crystal & space group & system & functional & remark & result \\
\hline
Sn₃WO₆ & C2/c & - & HSE06 & - & calculated least direct gap 2.88 eV \\
ZnIn₄Se₅ & P3̄m1 & - & r2SCAN & - & density 5.18 g/cm³; energy above competing phases 26 meV/atom; cohesive energy 3.06 eV/atom \\
NiNb₂O₆ & P2₁/c & - & r2SCAN+U & - & bulk modulus 169 GPa \\
La3Ga3Cr2O12 & Ia-3d & - & r2SCAN+U & - & volume 13 Å³/atom \\
GaAl₂N₃ & Pnnm & - & HSEsol & - & formation energy -1.3 eV/atom \\
Ca9Sn3N2 & P-3m1 & (01-12) surface & r2SCAN & - & work function 2.5 eV \\
GaGeSe & R3̄m & - & r2SCAN+D4 & - & bulk modulus 37 GPa \\
Tl₃TaSe₂ & R3m & - & r2SCAN+rVV10 & - & magnetic moment 0.0 μB/atom \\
In₂GaAlSiTe₄ & P1 & temperature: 600, bands: hse06, carriers: electrons, doping: 19 & strained cells' stresses (r2SCAN+rVV10) & - & longitudinal modulus, as AMSET was given it 64 GPa \\
CuGaGeSiAs2P2 & P1 & (11-1) surface & r2SCAN & may be polar & surface energy 0.9 J/m2 \\
Th₂CN & R3̄m & - & r2SCAN & - & density 11.05 g/cm³; energy above competing phases -3 meV/atom; cohesive energy 7.17 eV/atom; states at Fermi level 0.31 per eV per atom \\
Be₃TeSe₂ & P3₁ & - & r2SCAN+rVV10 & - & shear modulus 51 GPa; Young's modulus 125 GPa \\
Tm₂Mo₂O₇ & I4₁/a & - & r2SCAN+U, at 300 K with vibrations & - & volume at 300 K with vibrations by r2SCAN+U 12.22 Å³ per atom \\
V2WRe & Fm-3m & - & r2SCAN & - & shear modulus 124 GPa; Young's modulus 324 GPa \\
PaGeTe & P4/nmm & - & r2SCAN+D4 & - & density 9.45 g/cm³; energy above competing phases 71 meV/atom; states at Fermi level 0.45 per eV per atom \\
tetragonal Pt₂Si & - & - & G₀W₀@r2SCAN & - & lifetime of electrons at 2 eV by G0W0 9.4 fs; inelastic mean free path of electrons at 2 eV by G0W0 11.0 nm; inelastic mean free path of electrons at 5 eV by G0W0 2.3 nm; lifetime of holes at 2 eV by G0W0 14.3 fs; inelastic mean free path of holes at 2 eV by G0W0 9.7 nm \\
Y₄Ni₃Zn & Pmm2 & - & anisotropic Eliashberg theory in r2SCAN & - & superconducting temperature by anisotropic Eliashberg theory in r2SCAN, with any correction for spin-orbit coupling 0.5 K \\
Hf₃CoIr₂Bi₃ & Imm2 & - & r2SCAN & - & formation energy -0.6 eV/atom \\
ordered Ta₀.₅Nb₀.₅Si₂P₄ & Pm & - & r2SCAN+D4 & - & largest atomic moment 0.34 μB; magnetisation 0.00 T; size of the spin polarisation at Fermi level 0.00 %; lead of parallel spins over the best other order -22 meV per magnetic atom \\
Y₄Zn₃Ga & R3̄m & - & r2SCAN & - & formation energy -0.5 eV/atom \\
MgSnAs2 & P-4m2 & - & r2SCAN+rVV10 & - & rise of the highest Raman-active line for 1% of linear compression 13.5 cm⁻¹ \\
PbCu₂SiSe₄ & P3₁21 & - & r2SCANh & - & calculated least direct gap 2.14 eV; calculated band gap with spin-orbit coupling 1.11 eV; density 6.00 g/cm³; energy above competing phases 20 meV/atom \\
YRhTe & F4̄3m & - & r2SCAN & - & density 7.72 g/cm³; energy above competing phases -36 meV/atom; cohesive energy 5.19 eV/atom \\
Cd2ZnSe2S & Cmc21 & - & r2SCAN+rVV10 & - & shear modulus 19 GPa; Young's modulus 52 GPa \\
LuBiGa₂Mo₂O₁₂ & Pc & - & r2SCAN+U & - & bulk modulus 148 GPa \\
La₃Re₅O₂₂ & R3̄ & - & r2SCAN0 & - & calculated band gap 3.0 eV \\
ScAlF₆ & P312 & - & r2SCAN & - & bulk modulus 72 GPa \\
NiBe₂Al₄ & Cmcm & - & anisotropic Eliashberg theory in r2SCAN & - & superconducting temperature by anisotropic Eliashberg theory in r2SCAN 0.7 K \\
(NO)F·3HF & Cc & - & the Bethe-Salpeter equation for an X-ray absorption spectrum (on r2SCAN's bands) & - & cross-section at the first peak of the O K edge by the Bethe-Salpeter equation 9.79 Mb \\
Ag₂MgTe₂ & P3̄m1 & (101̄1) facet & r2SCAN+rVV10 & - & surface energy 0.6 J/m2 \\
VTeOF₇ & Cm & - & HSE06 & - & calculated least direct gap 4.69 eV; calculated band gap with spin-orbit coupling 4.47 eV \\
ScHfInN & P-6m2 & - & r2SCAN & - & shear modulus 92 GPa; Young's modulus 223 GPa \\